Computed values

Crystal; Symmetry; System; Method; Remark; Result
AgCrTe2; P-3m1; (11-20) surface, 6.3 Å film; DFT-PBEsol; -; "electronic DOS in a window of about ±0.2 eV centered on the Fermi energy 0.290 states/eV per atom; spin polarisation of the electronic states near the Fermi level 78.64 %; highest spin moment of any atom 3.193 Bohr magnetons"
hcp Co; P63/mmc; (0001) surface, 9.9 Å film; DFT-PBE; -; "electronic DOS in a window of about ±0.2 eV centered on the Fermi energy 0.937 states/eV per atom; spin polarisation of the electronic states near the Fermi level -67.10 %; highest spin moment of any atom 1.763 Bohr magnetons"
TiVSi4; F222; -; DFT-PBE; -; electronic DOS in a window of about ±0.2 eV centered on the Fermi energy 0.338 states/eV per atom
MoAl5 intermetallic; P6322; (10-10) surface, 12.8 Å film; DFT-PBE; -; electronic DOS in a window of about ±0.2 eV centered on the Fermi energy 0.352 states/eV per atom
Ti2ZrCN2; I4/mmm; (110) surface, 4.4 Å film; DFT-r2SCAN; -; electronic DOS in a window of about ±0.2 eV centered on the Fermi energy 0.493 states/eV per atom
Rh; -; (11-20) film, about 8 Å thick, with Co for the outermost Rh; DFT-PBE; doubtful; electronic DOS in a window of about ±0.2 eV centered on the Fermi energy 1.752 states/eV per atom
α-Bi; -; (11-20) surface, 11.5 Å film; DFT-PBE; doubtful; electronic DOS in a window of about ±0.2 eV centered on the Fermi energy 0.130 states/eV per atom
TiAlO3; R3c; (11-20) surface, 7.4 Å film; DFT-PBEsol; -; "electronic DOS in a window of about ±0.2 eV centered on the Fermi energy 0.362 states/eV per atom; spin polarisation of the electronic states near the Fermi level 99.83 %; highest spin moment of any atom 0.732 Bohr magnetons"
lanthanum bismuth antimonide (La4BiSb); I4mm; -; DFT-PBE; -; "electronic DOS in a window of about ±0.2 eV centered on the Fermi energy 1.375 states/eV per atom; Voigt–Reuss–Hill shear modulus 27.38 GPa; Young's modulus E in the Hill approximation 69.21 GPa; elastic tensor component C11 76.02 GPa; elastic tensor component C12 32.15 GPa; elastic tensor component C13 31.49 GPa"
D019 WIr3; P63/mmc; (0001) surface, 6.6 Å film; rev-vdW-DF2; -; electronic DOS in a window of about ±0.2 eV centered on the Fermi energy 0.645 states/eV per atom
WMo2 intermetallic; Fmmm; -; DFT-PBE; -; "electronic DOS in a window of about ±0.2 eV centered on the Fermi energy 0.568 states/eV per atom; mean magnitude of the group velocity on the Fermi surface 7.380 10⁵ m/s"
platinum palladium silicide (PtPdSi2); Pmc21; (010) surface, 12.0 Å film; r2SCAN+SOC; -; electronic DOS in a window of about ±0.2 eV centered on the Fermi energy 0.445 states/eV per atom
hafnium titanium vanadium nitride (HfTi2V2N5); Immm; -; DFT-PBEsol; -; electronic DOS in a window of about ±0.2 eV centered on the Fermi energy 0.625 states/eV per atom
palladium nickel silicide (PdNiSi2); -; (010)-oriented film, about 11 Å thick (on the ordered crystal's own axes), with Sn for the outermost Si; DFT-PBE; -; electronic DOS in a window of about ±0.2 eV centered on the Fermi energy 0.420 states/eV per atom
ZnPt intermetallic; -; (001)-oriented film, about 7 Å thick; DFT-r2SCAN; doubtful; electronic DOS in a window of about ±0.2 eV centered on the Fermi energy 0.343 states/eV per atom
rocksalt LaTe; Fm-3m; -; PBE+SOC; -; "electronic DOS in a window of about ±0.2 eV centered on the Fermi energy 0.725 states/eV per atom; mean magnitude of the group velocity on the Fermi surface 6.102 10⁵ m/s"